Calculations on RhCoPt2 in C2/m, no. 12 with MACE-MPA-0 (machine-learned potential) yield an incompressibility of 246 GPa. Calculations on a neutral palladium monovacancy (V_Pd) (10-fold site) in Pd6AlBBi in P-6, no. 174 (27-atom cell, from the pure elements) with DFT (PBEsol) yield an energy of formation of 1.54 eV. With DFT (PBEsol), we obtain for an aluminum dopant on a tin site (Al_Sn) in full-Heusler TiFe2Sn (12.5% Al) a lattice parameter a of 5.944 Å, a ⟨d⟩ from the doped site to its 8 NNs of 2.520 Å and a volume change per atom of -1.201 %. With r2SCAN meta-GGA, we obtain for Cs3RbCl4 in Im-3m, no. 229 a hole effective mass mh* harmonically averaged over directions of 1.318 m0. Calculations on the (001) surface of rutile TiO2 in P42/mnm (4.4 Å film) with HSE06 hybrid DFT yield a CBM depth below vacuum of 3.35 eV. When TiO2 (rutile, P42/mnm) is measured, the electron affinity is 4 eV (single crystal, derived from Au barrier height, assuming effective mass 9 m0, Au Schottky barrier). With DFT (PBE), we obtain for SnPbSeTe in I-4m2, no. 119 (remark: doubtful: it includes the strain energy of another functional's geometry) a ΔEf of -0.36 eV atom⁻¹. With DFT-LDA, we obtain for AlIn2Ga3N6 in Cm, no. 8 (remark: doubtful: it includes the strain energy of another functional's geometry) an enthalpy of mixing ΔH_mix from the P31m end members AlIn5N6 and AlGa5N6 of 39.12 meV/atom. Calculations on a (11-20)-oriented surface of Ca2N in R-3m, no. 166 (8.9 Å film) with DFT-LDA yield an electronic density of states near the Fermi level (within about 0.2 eV) of 0.352 states/eV per atom. Calculations on a chlorine dopant on a selenium site (Cl_Se) in Ta3NbS7Se in P3m1, no. 156 (1 in 4) with optB88-vdW (remark: doubtful: it includes the strain energy of another functional's geometry) yield a ΔE_sub of -1.39 eV. With DFT (PBEsol), we obtain for BaAlSiH in P3m1, no. 156 a ΔEf of -0.48 eV atom⁻¹. With PET-OMat-S (machine-learned potential), we obtain for Pt5Au3Ag2 in P1, no. 1 a Voigt–Reuss–Hill shear modulus of 36.08 GPa, a VRH Young's modulus of 101.0 GPa, a highest Γ-point phonon frequency of the simulation cell of 178.0 cm⁻¹ and an enthalpy of mixing ΔH_mix from the C2/m end members Au4Ag and Pt4Ag of 29.59 meV/atom. With r2SCAN meta-GGA, we obtain for MnFeNi2 in I-4m2, no. 119 a computed band gap of 0.00 eV. Calculations on a (010)-oriented surface of NaNO2 in Imm2, no. 44 (10.8 Å film) with r2SCAN meta-GGA yield a VBM depth below vacuum of 6.60 eV. Calculations on a 2D sheet of Hf2Sn2Te3SSe4 with PET-OMat-S (machine-learned potential) yield a ΔEf of -0.70 eV atom⁻¹. Calculations on a (11-20)-oriented surface of Al5P2As3 in R3m, no. 160 (8.0 Å film) with AM05 yield a CBM depth below vacuum of 4.14 eV. With DFT (PBE), we obtain for Sn3SiS8 in C2, no. 5 a density ρ of 3.167 g cm⁻³, a mean NN distance of 2.302 Å, a lattice parameter a of 8.795 Å, a cell parameter along the b axis of 8.712 Å, a lattice parameter c of 8.770 Å and a lattice angle β of the conventional cell of 90.30 °. With DFT (PBE), we obtain for HfTi2Fe in P4/mmm (remark: doubtful: it includes the strain energy of another functional's geometry) a ΔEf of -0.05 eV atom⁻¹. Calculations on a (11-20)-oriented surface of CoPtCu in P3m1, no. 156 (4.0 Å film) with DFT (PBEsol) yield a workfunction of 4.98 eV. Calculations on SrBaIrO4 in I4mm, no. 107 with SCAN (remark: doubtful) yield an electronic density of states near the Fermi level (within about 0.4 eV) of 0.371 states/eV per atom, an electron spin polarization in an energy window around EF of -27.39 % and a highest spin magnetic moment among all atomic sites of 0.448 μ_B. With HSE03, we obtain for thenardite (Na2SO4) in Fddd, no. 70 a computed direct band gap of 6.766 eV. With DFT (PBEsol), we obtain for cubic GaAs a lattice parameter a of 5.659 Å, a density ρ of 5.301 g cm⁻³, a mean NN distance of 2.451 Å and a mean bond length at the As site for 4-fold coordination of 2.451 Å. When it is measured, a = 5.646 Å and the density is 5.31 g/cm³ (cubic, 298 K). Calculations on a (010)-oriented surface of SnGeSi in Cm, no. 8 (8.4 Å film, hydrogen-capped) with DFT (PBE) yield a nucleus-to-nucleus film thickness excluding hydrogen atoms of 6.425 Å and a smallest separation between two non-hydrogen atoms of 2.410 Å. Calculations on a (11-20)-oriented surface of GaAlP2 in R3m, no. 160 (11.7 Å film) with WC yield a VBM depth below vacuum of 5.36 eV. With DFT (PBE), we obtain for a 2D sheet of HfSn2S6 a VBM depth below vacuum of 6.66 eV. With PET-OMat-S+D3(BJ) (machine-learned potential), we obtain for Bi2Sb2SeTe5 in Pm, no. 6 an incompressibility of 37 GPa. Calculations on Nb2WCrN2 in P4mm, no. 99 with DFT (PBE) yield a ΔEf of -0.75 eV atom⁻¹. Calculations on a (0001)-oriented surface of layered hexagonal AlN (14.6 Å film) with HSE06@PBE yield a computed band gap of 4.32 eV. In the lab, bulk AlN (2H, P63mc) shows a band gap of 6.2 eV (300 K). With DFT (PBEsol), we obtain for a (110)-oriented surface of Ti2AgCu in P4mm, no. 99 (4.5 Å film) a surface energy γ of 1.86 J/m2. Calculations on a 2D sheet of BiSb3S2Te4 with TPSS yield a VBM depth below vacuum of 5.16 eV. With DFT (PBEsol), we obtain for a (110)-oriented surface of PbSn4Se5 in I4/mmm, no. 139 (12.0 Å film) (remark: doubtful) a surface energy γ of 0.17 J/m2. Calculations on Zn3InAlO6 in R3m, no. 160 with PBE+D3(BJ) yield a computed maximum gap around the Fermi energy of 1.415 eV and a computed ε(lowest unoccupied) − ε(highest occupied) of 1.415 eV. With DFT (PBEsol), we obtain for a boron dopant on a carbon site (B_C) (next to 1 Nb and 3 Si) in NbSi2C3 in P3m1, no. 156 (1 in 12) an electronic density of states near the Fermi level (within about 0.4 eV) of 0.328 states/eV per atom.